Sr2BiGeS5 (Cmc21), (132) surface, ending in GeS over Bi and, on the other side, ending in SrBiS over S
functional: r²SCAN+rVV10
average surface energy of the two slab faces: 0.54 J m⁻²
average tensile surface stress (τ11 + τ22)/2: 0.4 N/m

BaCoF4 (Cc), (110) surface, ending in F over Ba and F
functional: r²SCAN+U
average surface energy of the two slab faces: 0.62 J m⁻²
depth of empty surface states below the conduction band minimum: 0.35 eV
average tensile surface stress (τ11 + τ22)/2: 0.4 N/m

SrPd₂Si₂(001) surface (#139), terminated by Sr over Si and, on the other side, terminated by Si over 2 Pd
functional: DFT-r2SCAN
average surface energy of the two slab faces: 1.15 J m⁻²
average tensile surface stress (τ11 + τ22)/2: 0.4 N/m

HfZr₂IrAu₂Al₃(100) surface (#38), terminated by Au₂Al₃ over HfZr₂Ir and, on the other side, terminated by HfZr₂Ir over Au₂Al₃
functional: DFT-r2SCAN
average surface energy of the two slab faces: 2.17 J m⁻²
average tensile surface stress (τ11 + τ22)/2: 1.8 N/m

NdNiC₂(011) surface (#38), terminated by Nd over C and, on the other side, terminated by Ni over C
functional: DFT-r2SCAN
average surface energy of the two slab faces: 1.77 J m⁻²
average tensile surface stress (τ11 + τ22)/2: 1.1 N/m

MoSi₂O₆(100) surface (#15), terminated by 2 O over Si and, on the other side, terminated by O over Mo
functional: r²SCAN+U
average surface energy of the two slab faces: 0.73 J m⁻²
filled surface-state position with respect to the VB maximum: 0.14 eV
average tensile surface stress (τ11 + τ22)/2: 3.0 N/m

AgZn₂AlSe₄(110) surface (#121), terminated by AgAlSe₂ over Se and, on the other side, terminated by Se over 2 Zn
functional: DFT-r2SCAN
average surface energy of the two slab faces: 0.42 J m⁻²
average tensile surface stress (τ11 + τ22)/2: 0.5 N/m

Ba₂GdMoO₆(010) surface (#12), terminated by O over 2 Ba and, on the other side, terminated by GdMoO₄ over O
functional: r²SCAN+U
average surface energy of the two slab faces: 0.96 J m⁻²
average tensile surface stress (τ11 + τ22)/2: 0.5 N/m

Cu₂ZnGeTeS₃(110) surface (#8), terminated by half a plane of Zn over Te and, on the other side, terminated by half a plane of Zn over S
functional: DFT-r2SCAN
average surface energy of the two slab faces: 0.47 J m⁻²
average tensile surface stress (τ11 + τ22)/2: 0.5 N/m

La2RhCuZn4 (Amm2), (100) surface, ending in half a plane of Zn over LaCu and, on the other side, ending in half a plane of Zn over Zn and LaRh
functional: DFT-r2SCAN
average surface energy of the two slab faces: 1.19 J m⁻²
average tensile surface stress (τ11 + τ22)/2: 0.4 N/m

Na₂Mn₃Cl₈(101̄1) surface (#166), terminated by half a plane of Cl over Mn and, on the other side, terminated by half a plane of Cl over Na
functional: r²SCAN+U
average surface energy of the two slab faces: 0.30 J m⁻²
filled surface-state position with respect to the VB maximum: 0.33 eV
average tensile surface stress (τ11 + τ22)/2: 0.2 N/m

Zr₅Sb₃P(101̄1) surface (#193), terminated by ZrSb over ZrSb and Zr and, on the other side, terminated by Zr₂P over ZrSb
functional: DFT-r2SCAN
average surface energy of the two slab faces: 1.19 J m⁻²
average tensile surface stress (τ11 + τ22)/2: 1.6 N/m

CdSnAsP(101̄1) surface (#160), terminated by half a plane of Cd over As and, on the other side, terminated by half a plane of Cd over P
functional: r²SCAN+rVV10
average surface energy of the two slab faces: 0.85 J m⁻²
average tensile surface stress (τ11 + τ22)/2: 0.9 N/m

BaAu₂Sn₂(001) surface (#129), terminated by Ba over Sn and, on the other side, terminated by Au over 2 Sn
functional: DFT-r2SCAN
average surface energy of the two slab faces: 0.84 J m⁻²
average tensile surface stress (τ11 + τ22)/2: -0.3 N/m

cubic Laves phase YCo2 (Fd-3m), (110) surface, ending in YCo over Co and, on the other side, ending in Co over YCo
functional: DFT-r2SCAN
average surface energy of the two slab faces: 1.63 J m⁻²
average tensile surface stress (τ11 + τ22)/2: 1.1 N/m

YNi₄Si(001) surface (#65), terminated by Ni₂Si over YNi₂ and, on the other side, terminated by YNi₂ over Ni₂Si
functional: DFT-r2SCAN
average surface energy of the two slab faces: 2.17 J m⁻²
average tensile surface stress (τ11 + τ22)/2: 1.9 N/m

Nb10Si6C (P-31m), (0001) surface, ending in 2 Nb over Nb3Si3 and, on the other side, ending in Nb3Si3 over Nb2C
functional: DFT-r2SCAN
average surface energy of the two slab faces: 2.19 J m⁻²
average tensile surface stress (τ11 + τ22)/2: 1.7 N/m

Y₅Sb₄S(110) surface (#87), terminated by Sb over Y and, on the other side, terminated by YSb over YSb
functional: r²SCAN+rVV10
average surface energy of the two slab faces: 1.02 J m⁻²
average tensile surface stress (τ11 + τ22)/2: 1.0 N/m

Y₃Mg₂Au₃In(011) surface (#38), terminated by YMg over Au and, on the other side, terminated by In over Au
functional: DFT-r2SCAN
average surface energy of the two slab faces: 1.24 J m⁻²
average tensile surface stress (τ11 + τ22)/2: 0.7 N/m

Ba₄Y₂Cu₅FeO₁₄(130) surface (#65), terminated by O over O, O, O, BaCu and YCu and, on the other side, terminated by O over O and O
functional: DFT-r2SCAN
average surface energy of the two slab faces: 1.11 J m⁻²
average tensile surface stress (τ11 + τ22)/2: 0.8 N/m

CaMnF₆(311) surface (#225), terminated by F over half a plane of Ca and 2 F
functional: r²SCAN+U
average surface energy of the two slab faces: 0.40 J m⁻²
filled surface-state position with respect to the VB maximum: 0.77 eV
depth of empty surface states below the conduction band minimum: 0.16 eV
average tensile surface stress (τ11 + τ22)/2: 0.9 N/m

gamma′-Fe4N (Pm-3m), (111) surface, ending in N over 4 Fe and, on the other side, ending in 4 Fe over N
functional: DFT-r2SCAN
average surface energy of the two slab faces: 2.15 J m⁻²
average tensile surface stress (τ11 + τ22)/2: 1.9 N/m

MnCo₃Ga₂(0001) surface (#164), terminated by Ga over Co and Ga and, on the other side, terminated by Co over Ga
functional: DFT-r2SCAN
average surface energy of the two slab faces: 1.88 J m⁻²
average tensile surface stress (τ11 + τ22)/2: 1.3 N/m

CuHg₂InSe₄(100) surface (#8), terminated by 2 Hg over Se and, on the other side, terminated by 2 Se over Cu
functional: r²SCAN+rVV10
average surface energy of the two slab faces: 0.55 J m⁻²
average tensile surface stress (τ11 + τ22)/2: 0.8 N/m